TiMo3Co8 (P-4m2), +2% biaxial strain in the (001) plane, other dimensions held / DFT-PBEsol (remark: doubtful) / strain energy per atom 15.67 meV atom⁻¹
rhombohedral ScBiAl2O6 (R3), +1.6% uniaxial strain along [1-100], other dimensions held / PET-MAD-S 1.6+D3(BJ) (machine-learned potential) / strain energy per atom 3.046 meV atom⁻¹ / σ_uniaxial (tensile > 0) 5.754 GPa
rhombohedral CaPbPt3O8 (R3m), +3% uniaxial strain along [11-20] / DFT (LDA) / strain energy per atom 5.458 meV atom⁻¹ / σ_uniaxial (tensile > 0) 4.474 GPa
GaPb3 (P63/mmc), +3% biaxial strain in the (0001) plane / SCAN (remark: doubtful) / strain energy per atom 11.70 meV atom⁻¹
orthorhombic Mg4HfTiO8 (P2221), +2.4% biaxial strain in the (001) plane, other dimensions held / DFT-PBEsol / strain energy per atom 11.99 meV atom⁻¹ / ⟨σ_∥⟩ (tension positive) 7.199 GPa
trigonal Al2SeS (P3m1), +4.5% biaxial strain in the (0001) plane / r²SCAN+D3(BJ) (remark: doubtful) / strain energy per atom 36.23 meV atom⁻¹
monoclinic Sn5SbAs6 (Cm), +0.5% biaxial strain in the (100) plane / PBE+D3(BJ) (remark: doubtful: it includes the strain energy of another functional's geometry) / strain energy per atom 1.859 meV atom⁻¹
rhombohedral lead titanate (R3m), +2% uniaxial strain along [0001], other dimensions held / MACE-MPA-0 (machine-learned potential) / strain energy per atom 2.695 meV atom⁻¹ / σ_uniaxial (tensile > 0) 3.228 GPa
rhombohedral carbon (R-3m), +1% uniaxial strain along [11-20], other dimensions held / GFN1-xTB (tight binding) / strain energy per atom 3.062 meV atom⁻¹ / σ_uniaxial (tensile > 0) 11.27 GPa
orthorhombic Al4PAs2Sb (Pmm2), +0.5% uniaxial strain along [001] / GFN1-xTB (tight binding) / strain energy per atom 0.093 meV atom⁻¹ / σ_uniaxial (tensile > 0) 0.261 GPa
orthorhombic Ta2AsP (Imm2), -3% biaxial strain in the (001) plane, other dimensions held / PET-OMat-S (machine-learned potential) / strain energy per atom 48.18 meV atom⁻¹ / ⟨σ_∥⟩ (tension positive) -16.52 GPa
orthorhombic W2Nb3 (Fmmm), +1% biaxial strain in the (001) plane / MACE-MPA-0 (machine-learned potential) / strain energy per atom 3.239 meV atom⁻¹ / ⟨σ_∥⟩ (tension positive) 2.885 GPa
orthorhombic cobalt monoboride (Pnma), +1% uniaxial strain along [100] / DFT-PBEsol / strain energy per atom 0.770 meV atom⁻¹ / σ_uniaxial (tensile > 0) 2.869 GPa
monoclinic SnGe3Si2N8 (Pm), +3.6% biaxial strain in the (001) plane / DFT-r2SCAN / strain energy per atom 25.64 meV atom⁻¹ / ⟨σ_∥⟩ (tension positive) 9.204 GPa
delafossite YCuO2 (R-3m), +1% uniaxial strain along [0001], other dimensions held / DFT-PBEsol / strain energy per atom 1.222 meV atom⁻¹ / σ_uniaxial (tensile > 0) 2.831 GPa
trigonal AlB3N4 (P3m1), +2% biaxial strain in the (11-20) plane / PET-MAD-S 1.6 (machine-learned potential) / strain energy per atom 13.61 meV atom⁻¹ / ⟨σ_∥⟩ (tension positive) 14.93 GPa